Calculated properties

Substitutional Ca on the Ir site at the (111) intrinsic stacking fault in cubic Ir (Fm-3m) was studied in r2SCAN, where its QTAIM charge of Ca in the site adjacent to the fault plane equals 1.20 e, its d_min(Ca–X) at the site nearest the fault plane, X = any neighboring atom equals 2.768 Å, its QTAIM charge of Ca at a site remote from the fault equals 1.20 e, its nearest-neighbor distance of Ca far from the fault equals 2.763 Å and its relaxation volume far from the fault equals 5.8 Å³. Within r²SCAN+rVV10, Ca/1H-MoSe2 monolayer with one upper-face Se monovacancy (one Ca atom, no substrate) (where it lands from above) is found to have a net Bader charge of Ca of 1.44 e, a Ca magnetic moment (Hirshfeld) of 0.16 μB, a M_tot of 2 μB and a nearest-neighbor Ca–Mo distance of 3.12 Å. isolated Ca atom on defective free-standing ML GaSe (one V_Se, upper face) (where it lands from below) was studied in r²SCAN+rVV10, where its net Bader charge of Ca equals 1.48 e, its Ca magnetic moment (Hirshfeld) equals 0.00 μB, its M_tot equals 0 μB and its nearest-neighbor Ca–Se distance equals 2.70 Å. Within r2SCAN, a vacant F site in α-CaF2 (charge +1, atom: Ca with 7 F at 2.25 to 2.31 Å, 2.5 Å from the defect) is found to have a net Bader charge on Ca in the ground state of 1.68 e and a Ca Bader charge variation ΔQ with respect to the perfect lattice of -0.01 e. Substitutional Ca on the Zn site at the (111) intrinsic stacking fault in cubic ZnTe (F-43m) (charge 0) was studied in r2SCAN, where its QTAIM charge of Ca in the site adjacent to the fault plane equals 1.45 e, its d_min(Ca–X) at the site nearest the fault plane, X = any neighboring atom equals 2.962 Å, its QTAIM charge of Ca at a site remote from the fault equals 1.45 e, its nearest-neighbor distance of Ca far from the fault equals 2.957 Å and its relaxation volume far from the fault equals 27.1 Å³. single Ca atom on S-deficient freestanding monolayer 1H-MoS2, two neighbouring S atoms removed from the top surface (where it lands from above) was studied in r²SCAN+rVV10, where its net Bader charge of Ca equals 1.48 e, its Ca magnetic moment (Hirshfeld) equals 0.01 μB, its M_tot equals 0 μB, its nearest-neighbor Ca–S distance equals 2.87 Å and its nearest-neighbor Ca–Mo distance equals 3.07 Å. Within r2SCAN, Ca_In at the (110) APB in cubic InAs (F-43m) (after sliding sideways from the ideal structure, charge -1) is found to have a QTAIM charge of Ca in the site adjacent to the fault plane of 1.40 e, a d_min(Ca–X) at the site nearest the fault plane, X = any neighboring atom of 2.781 Å, a QTAIM charge of Ca at a site remote from the fault of 1.43 e and a nearest-neighbor distance of Ca far from the fault of 2.8 Å. Within r2SCAN, Ca interstitial in a-Si4O5N2 (charge 0, mean over cells' lowest sites) (remark: a learned potential made the glass) is found to have a net Bader charge of Ca of 1.65 e and a M_tot of 0 μB.